Calculated properties

Crystal; Symmetry; Case; Functional; Remark; Result
orthorhombic Fe5Pt2PdNi2; Pmmm, orthorhombic; -; HSE06; doubtful: the cells may be in different spin or electronic states, so their differences needn't come from the stated change; magnetization M 1.9 Bohr magnetons per atom
tetragonal strontium hafnate; -; iridium atom occupying a strontium lattice site, substituted fraction x = 1/6; PBEsol; -; "lattice parameter a 5.669 Å; unit-cell parameter c 8.253 Å; change in cell volume per atom -1.813 %"
tetragonal Mg4NbRh5; P4/mmm, tetragonal; -; PBEsol; without LO-TO splitting; ω_max(Γ) 343 1/cm
monoclinic pentavanadium octasulfide; C2/m, monoclinic; -; BEEF-vdW; doubtful: the moment doesn't fit the electron count, so bands are partly filled on this k-mesh; calculated HOMO-LUMO gap 0.000 eV
TiMo7; R-3m; neutral Mo-on-Ti antisite, 32-atom cell; r²SCAN; -; DOS near EF (about ±0.4 eV) 0.500 states/eV per atom
hexagonal Mg4IrPtAl2 (11-20); P-6m2, hexagonal; t_film = 10.8 Å; r²SCAN; -; DOS near EF (about ±0.2 eV) 0.507 states/eV per atom
tetragonal Ba2CoN2; I4/mmm, tetragonal; -; PBEsol; -; calculated band gap 0.0 eV
tetragonal MoIr2Al (110); P4/mmm, tetragonal; t_film = 6.0 Å; MS-PBEl; -; work function 4.8 eV
rhombohedral Pd5Sn; R32, rhombohedral; gold atom occupying a palladium lattice site (next to 10 Pd and 2 Sn), substituted fraction x = 1/20; r2SCAN+SOC; -; DOS near EF (about ±0.4 eV) 0.633 states/eV per atom
monoclinic P2Se; P21/m, monoclinic; iodine atom occupying a selenium lattice site, substituted fraction x = 1/8; LDA; doubtful: it includes the strain energy of another functional's geometry; ΔE_sub 0.3 eV
rhombohedral VGaO2 (11-20); R-3m, rhombohedral; t_film = 8.3 Å; PBEsol; -; work function 3.9 eV
hexagonal Mn3ZnC2; P63/mmc, hexagonal; chromium atom occupying a manganese lattice site (3-fold site), substituted fraction x = 1/24; PBEsol; -; ΔE_sub 0.2 eV
BaGa2O4; Cc; -; HSE06; -; "calculated largest spacing between adjacent energy levels near the Fermi level 4.663 eV; calculated HOMO-LUMO gap 4.663 eV"
hexagonal FePt5; P-62m, hexagonal; -; PBEsol; -; "polycrystalline shear wave velocity 2.000 km/s; Debye temperature ΘD from the average sound velocity 274.2 K"
monoclinic ordered InP0.5Sb0.5; Pm, monoclinic; neutral native antimony interstitial, calculated in a cell of 24 atoms; OFR2; -; calculated HOMO-LUMO gap 0.000 eV
orthorhombic Ca8BiAs3O2; Amm2, orthorhombic; -; r²SCAN; -; "theoretical density 3.918 g/cm³; mean nearest-neighbor separation 2.619 Å; lattice parameter a 6.491 Å; b-axis lattice constant 6.490 Å; unit-cell parameter c 15.83 Å; average distance from Bi to its 9 nearest neighbors 3.262 Å"
monoclinic SrPd2Zn; C2/m, monoclinic; neutral strontium vacancy (20-fold site), calculated in a cell of 36 atoms; r²SCAN; -; "mean outward relaxation of the nearest neighbours around the defect -0.063 Å; largest displacement magnitude among host-lattice atoms 0.753 Å"
orthorhombic La2Ni2Zn (100); Immm, orthorhombic; t_film = 8.6 Å; MS1; doubtful: it includes the strain energy of another functional's geometry; E_surf 1.0 J/m2
Sr3BeN2O; P4/mmm; (110) surface, 5.3 Å film; MACE-MPA-0 (machine-learned potential); -; E_surf 0.5 J/m2
orthorhombic silver indium selenide (100); -; t_film = 3.7 Å; r2SCAN+rVV10; -; E_surf 0.4 J/m2
NiAs-type cobalt(II) sulfide (10-10); -; t_film = 5.7 Å; r2SCAN+rVV10; -; E_surf 0.9 J/m2
monoclinic Hf3VO8; C2/m, monoclinic; neutral interstitial hydrogen, calculated in a cell of 36 atoms; HSE06; doubtful; calculated largest spacing between adjacent energy levels near the Fermi level 1.687 eV
Zn7Ga3; P-1; -; r²SCAN; -; "DOS near EF (about ±0.2 eV) 0.252 states/eV per atom; Hill shear modulus 18.20 GPa; isotropic Young's modulus in the Voigt–Reuss–Hill (VRH) scheme 50.08 GPa; Voigt-Reuss-Hill Poisson ratio ν_VRH 0.376; polycrystalline longitudinal sound velocity 3.582 km/s; polycrystalline shear wave velocity 1.599 km/s"
tetragonal Nb3Mo; P4/mmm, tetragonal; -; r²SCAN; -; cell volume per atom 17 Å^3/atom